Computed values

## TiTaCrRu in P4mm
DFT-r2SCAN results
electron occupation of the 4d subshell per ruthenium atom: 7.3
mean energy of the filled ruthenium 4d states measured from the Fermi level: -2.94 eV

## Al2 Ca1 Ge2 Sr2 in Immm, orthorhombic
DFT-r2SCAN results
electron occupation of the 3p subshell per aluminum atom: 2.5
mean energy of the filled aluminum 3p states measured from the Fermi level: -2.84 eV
electron occupation of the 4s subshell per germanium atom: 1.5
mean energy of the filled germanium 4s states measured from the Fermi level: -8.59 eV
electron occupation of the 4p subshell per germanium atom: 3.8
mean energy of the filled germanium 4p states measured from the Fermi level: -2.23 eV

## Ba1 O8 Sr1 Y4 in Pmc2_1, orthorhombic
DFT-r2SCAN results
electron occupation of the 5p subshell per barium atom: 5.9
occupied Ba 5p band center relative to the valence band maximum: -10.55 eV
electron occupation of the 4d subshell per yttrium atom: 1.2
occupied Y 4d band center relative to the valence band maximum: -1.88 eV
electron occupation of the 2p subshell per oxygen atom: 5.1
occupied O 2p band center relative to the valence band maximum: -1.30 eV

## La2 Pd2 Y1 in P4/mbm, tetragonal
DFT-r2SCAN results
electron occupation of the 5d subshell per lanthanum atom: 2.2
mean energy of the filled lanthanum 5d states measured from the Fermi level: -1.94 eV
electron occupation of the 4f subshell per lanthanum atom: 0.2
mean energy of the filled lanthanum 4f states measured from the Fermi level: -1.94 eV
electron occupation of the 4d subshell per yttrium atom: 1.8
mean energy of the filled yttrium 4d states measured from the Fermi level: -1.39 eV

## C16H14N2O4 in P-1, triclinic
r2SCAN+rVV10 results
electron occupation of the 2p subshell per carbon atom: 2.7
occupied C 2p band center relative to the valence band maximum: -4.70 eV
electron occupation of the 1s subshell per hydrogen atom: 0.7
occupied H 1s band center relative to the valence band maximum: -5.69 eV
electron occupation of the 2p subshell per oxygen atom: 4.7
occupied O 2p band center relative to the valence band maximum: -3.19 eV

## C30H32Cl2Cu2N6O2S2 in C2/m, monoclinic
r2SCAN+rVV10 results
electron occupation of the 2p subshell per carbon atom: 2.6
occupied C 2p band center relative to the valence band maximum: -6.50 eV
electron occupation of the 2p subshell per oxygen atom: 4.8
occupied O 2p band center relative to the valence band maximum: -4.20 eV
electron occupation of the 3p subshell per sulfur atom: 2.6
occupied S 3p band center relative to the valence band maximum: -6.21 eV

## Au3 Bi2 Cs1 K2 in R-3m, rhombohedral
r2SCAN+rVV10 results
electron occupation of the 5p subshell per cesium atom: 6.0
occupied Cs 5p band center relative to the valence band maximum: -9.25 eV
electron occupation of the 3p subshell per potassium atom: 6.0
occupied K 3p band center relative to the valence band maximum: -14.70 eV
electron occupation of the 5d subshell per gold atom: 9.8
occupied Au 5d band center relative to the valence band maximum: -3.58 eV

## Al1 K3 Te3 in P2_1/c, monoclinic
r2SCAN+rVV10 results
electron occupation of the 3p subshell per potassium atom: 6.0
occupied K 3p band center relative to the valence band maximum: -13.73 eV
electron occupation of the 3p subshell per aluminum atom: 1.9
electron occupation of the 5s subshell per tellurium atom: 1.7
occupied Te 5s band center relative to the valence band maximum: -9.87 eV
electron occupation of the 5p subshell per tellurium atom: 4.9